{"compound": "AgTlSnCl5F", "space_group": "P1", "method": "GGA-PBEsol", "remark": "doubtful", "directional harmonic mean hole mass ⟨1/m_h*⟩⁻¹ [mₑ]": 5.304}
{"compound": "Al4CN2O", "space_group": "I-42m", "system": "at 3 GPa", "method": "HSE", "calculated minimum direct band gap [eV]": 3.625}
{"compound": "Fe2P-type Pd2Ge", "system": "-1% biaxial strain in the (0001) plane", "method": "r²SCAN", "remark": "without LO-TO splitting", "top zone-centre optical mode [1/cm]": 243}
{"compound": "Re3S2SeTe3", "space_group": "Cm", "system": "at 6 GPa", "method": "vdW-DF2", "average DOS within approximately ±0.2 eV of the Fermi level [states/eV per atom]": 0.566}
{"compound": "Pd2Cu2Zn", "space_group": "I4/mmm", "system": "on the lattice of Pd2Au2Zn", "method": "LDA", "average DOS within approximately ±0.2 eV of the Fermi level [states/eV per atom]": 0.302}
{"compound": "BeMg4Se5", "space_group": "I-4", "method": "r²SCAN", "remark": "without LO-TO splitting", "top zone-centre optical mode [1/cm]": 436}
{"compound": "SbGa4PAs4", "space_group": "R3m", "system": "at 2 GPa", "method": "GFN1-xTB (tight binding)", "V/N [Å3/atom]": 23.9}
{"compound": "Ni2Ag3", "space_group": "R-3m", "method": "rev-vdW-DF2", "remark": "doubtful: it includes the strain energy of another functional's geometry", "formation energy per atom [eV atom⁻¹]": 0.22}
{"compound": "BaN6", "space_group": "Fddd", "method": "MACE-MPA-0+D3(BJ) (machine-learned potential)", "formation energy per atom [eV atom⁻¹]": -0.33, "experiment": "BaN6 (P21/m): formation enthalpy -5.3 kcal/mol, or -0.0328 eV/atom"}
{"compound": "ZrAgCu", "space_group": "P-6m2", "method": "AM05+SOC", "V/N [Å3/atom]": 16.4}
{"compound": "CdSc2Se4", "space_group": "P-42m", "system": "on the lattice of CdGa2Se4", "method": "AM05", "one-third of the trace of the high-frequency dielectric tensor": 7.127, "polarization-averaged long-wavelength refractive index": 2.670, "signed birefringence (n_ε − n_ω)": 0.001}
{"compound": "In2AlAs2Bi", "space_group": "Cm", "method": "PET-OMat-S (machine-learned potential)", "formation energy per atom [eV atom⁻¹]": -0.16}
{"compound": "In2Al2P3As", "space_group": "Pmm2", "method": "GGA-PBEsol", "remark": "without LO-TO splitting", "top zone-centre optical mode [1/cm]": 414}
{"compound": "β-Ga2Se3", "space_group": "Cc", "system": "+3% biaxial strain in the (010) plane", "method": "r²SCAN", "remark": "without LO-TO splitting", "top zone-centre optical mode [1/cm]": 277}
{"compound": "ordered Mg0.5Zn0.5O", "space_group": "I41/amd", "method": "WC", "V/N [Å3/atom]": 9.6}
{"compound": "WRh2Al", "space_group": "I4/mmm", "method": "HSE", "calculated energy gap [eV]": 0.00}
{"compound": "K2H6GeO6", "space_group": "R-3", "system": "on the lattice of K2H6PbO6", "method": "HSE", "calculated minimum direct band gap [eV]": 5.880}
{"compound": "Ru3Al", "space_group": "Fm-3m", "method": "PBEsol+DMFT", "largest paramagnetic-state d-shell local moment at long times [μ_B]": 0.774, "largest equal-time local magnetic moment of any d shell [μ_B]": 1.737, "m*/m_band": 1.804}
{"compound": "bct silicon", "space_group": "I4/mmm", "system": "-0.75% uniaxial strain along [001]", "method": "GLLB-SC", "calculated minimum direct band gap [eV]": 0.864, "experiment": "unstrained Si (phase not stated): smallest direct gap 3.4 eV (4.2 K, at Γ point)"}
{"compound": "Ti2TaNi", "space_group": "P4/mmm", "system": "on the lattice of Ti2MoNi", "method": "WC", "average DOS within approximately ±0.2 eV of the Fermi level [states/eV per atom]": 1.126, "Fermi-surface average of v_F [10⁵ m/s]": 3.368}
{"compound": "SrTiSb", "space_group": "I4/mmm", "system": "on the lattice of SrScSb", "method": "r²SCAN", "average DOS within approximately ±0.2 eV of the Fermi level [states/eV per atom]": 0.544, "spin polarization near the Fermi level [%]": 93.22, "maximum atom-resolved spin moment [μ_B]": 1.645}
{"compound": "CaHg3F8", "space_group": "Pm-3m", "method": "GGA-PBEsol", "formation energy per atom [eV atom⁻¹]": -2.04}
{"compound": "vacancy-ordered double perovskite Rb2TeBr6", "space_group": "Fm-3m", "method": "r²SCAN", "calculated minimum direct band gap [eV]": 2.416}
{"compound": "HfZnAl2", "space_group": "Cmmm", "method": "HSE", "average DOS within approximately ±0.4 eV of the Fermi level [states/eV per atom]": 0.223}